Computed values

1. trigonal Pd3Ni5Ge2Si2 in P3m1: PET-OMat-S (machine-learned potential) lowest zone-center optical phonon frequency (negative if imaginary) 49.27 cm⁻¹